When tetragonal BeAg₂I₄ in I4̄2m, #121 is calculated with SevenNet-0 (machine-learned potential), the bulk modulus is 10 GPa.
When monoclinic MnCo₄Pd in P2/m, #10 is calculated with r2SCAN meta-GGA, the lattice constant a is 4.384 Å, the cell parameter along the b axis is 2.638 Å and the c lattice constant is 6.307 Å.
We ran r²SCAN+SOC on Y on the Sn site (Y_Sn) in NaCl-type SnSe (substituted fraction x = 1/16) (remark: doubtful) and found that its substitution energy E_sub is -3.44 eV.
When a neutral Sn interstitial in CuSnSbSe3 in P21/m (24-atom cell, from the pure elements) is calculated with DFT-LDA, the formation energy E_f is 0.90 eV.
We ran r2SCAN meta-GGA on BaFe4Sb12 in Im-3 and found that its density of states within about 0.4 eV of the Fermi energy is 0.420 states/eV per atom, its spin polarisation near the Fermi level is -86.96 % and its largest local magnetic moment (spin contribution) is 0.838 μB.
When a neutral O interstitial (Oᵢ) in monoclinic CaZrTi₂O₇ in C2, #5 (supercell of 33 atoms) is calculated with HSE06 hybrid DFT, the maximum host-atom displacement is 0.890 Å.
When orthorhombic CaMgNi₂In₄ in Amm2, #38 is calculated with r²SCAN+rVV10, the calculated energy band gap is 0.00 eV.
We ran HSE12 on trigonal MgAu₂AgAl₂(112̄0) in P3̄m1, #164 (9.0 Å thick layer) (remark: doubtful) and found that its density of states within about 0.2 eV of the Fermi energy is 0.262 states/eV per atom.
We ran optB86b-vdW on monoclinic Sn₄Ge₆S₂TeSe₇ in Pm, #6 and found that its formation enthalpy is -0.37 eV per atom.
We ran PET-OMat-S (machine-learned potential) on cubic NbRhCuIn(110) in F4̄3m, #216 (8.9 Å thick layer) and found that its E_surf is 1.50 J/m².
We ran r2SCAN meta-GGA on a neutral Sn vacancy (V_Sn) (10-fold site) in rhombohedral ZrTi₆Sn₄ in R3̄m, #166 (pure-element reservoirs, 33-atom supercell) and found that its formation energy E_f is 3.54 eV.
We ran DFT (PBEsol) on tetragonal RhCo₂Ni₉ in P4/mmm, #123 and found that its lattice constant a is 3.504 Å and its c lattice constant is 10.47 Å.
When KLiZnTe2 in I-4m2 is calculated with HSEsol, the calculated energy band gap is 2.28 eV.
We ran r²SCAN+D3(BJ)+SOC on H on the N site (H_N) in delta′-NbN (substituted fraction x = 1/18) and found that its substitution energy E_sub is 3.35 eV.
When a neutral Ni vacancy in ScCo2NiC in P4/mmm (30-atom cell) is calculated with r2SCAN meta-GGA, the density of states within about 0.4 eV of the Fermi energy is 0.563 states/eV per atom.
We ran DFT-LDA on trigonal SrPb₂Te₃(112̄0) in P3̄m1, #164 (11.5 Å thick layer) and found that its valence band maximum below the vacuum level is 4.65 eV.